Relaxed structures from a DFT study of the reaction Si2Cl6* → SiCl2SiCl3* + Cl* on Si-terminated tetragonal MoSi2(112) precovered with 4.8 I per nm²

They can include metastable forms and reference structures, such as a clean host or a free molecule. Learned potentials proposed many of the starting structures, and made any amorphous part.

A slab (I6Mo24Si60), relaxed in rev-vdW-DF2 with the first 48 atoms held:
90
Lattice="12.8556 0 0 -3.222 9.6417 0 0 0 30" pbc="T T F"
Si 3.178 3.18 6
Si 9.606 3.18 6
Si -0.039 6.394 6
Si 6.389 6.394 6
Si 3.172 9.608 6
Si 9.6 9.608 6
Si 5.609 2.397 6.673
Si 12.036 2.397 6.673
Si 2.392 5.611 6.673
Si 8.82 5.611 6.673
Si -0.825 8.825 6.673
Si 5.603 8.825 6.673
Mo 1.581 1.583 7.321
Mo 8.009 1.583 7.321
Mo 4.793 4.797 7.321
Mo 11.22 4.797 7.321
Mo 1.576 8.011 7.321
Mo 8.004 8.011 7.321
Si 3.982 0.769 7.968
Si 10.41 0.769 7.968
Si 0.765 3.983 7.968
Si 7.193 3.983 7.968
Si 3.977 7.197 7.968
Si 10.404 7.197 7.968
Si 3.196 3.199 8.641
Si 9.624 3.199 8.641
Si -0.02 6.413 8.641
Si 6.407 6.413 8.641
Si 3.191 9.627 8.641
Si 9.619 9.627 8.641
Mo 5.597 2.385 9.289
Mo 12.024 2.385 9.289
Mo 2.38 5.599 9.289
Mo 8.808 5.599 9.289
Mo -0.836 8.813 9.289
Mo 5.591 8.813 9.289
Si 1.57 1.571 9.937
Si 7.997 1.571 9.937
Si 4.781 4.785 9.937
Si 11.209 4.785 9.937
Si 1.564 7.999 9.937
Si 7.992 7.999 9.937
Si 4 0.787 10.609
Si 10.428 0.787 10.609
Si 0.784 4.001 10.609
Si 7.212 4.001 10.609
Si 3.995 7.215 10.609
Si 10.423 7.215 10.609
Mo 6.399 6.405 11.235
Mo 3.19 9.612 11.245
Mo 3.187 3.196 11.261
Mo 9.627 3.19 11.265
Mo -0.036 6.412 11.269
Mo 9.612 9.602 11.279
Si 8.773 5.631 11.843
Si 5.551 8.864 11.845
Si 5.629 2.389 11.862
Si 12.024 2.406 11.858
Si 2.403 5.607 11.867
Si -0.814 8.831 11.865
Si 4.819 4.804 12.642
Si 1.65 1.573 12.732
Si 11.246 4.792 12.725
Si 1.611 8.006 12.71
Si 8.108 7.96 12.654
Si 7.985 1.541 12.787
Mo 4.042 0.799 13.114
Mo 7.213 3.999 13.146
Mo 10.472 0.814 13.211
Mo 0.811 4.028 13.16
Mo 4 7.192 13.165
Mo -2.386 7.228 13.261
Si 9.661 3.089 13.817
Si 0.045 6.364 13.844
Si -3.165 9.562 13.846
Si 3.254 3.155 13.862
Si 3.196 9.509 13.889
Si 6.17 8.213 14.066
Si -0.424 2.241 14.302
Si 9.036 5.302 14.256
Si -0.421 8.717 14.45
Si 5.862 2.222 14.471
Si 2.563 5.518 14.492
Si 6.117 5.902 14.463
I 9.901 0.173 16.063
I 9.914 6.58 16.207
I 1.985 5.423 16.944
I -0.467 9.095 16.937
I 6.073 1.927 16.962
I 5.903 5.861 16.975
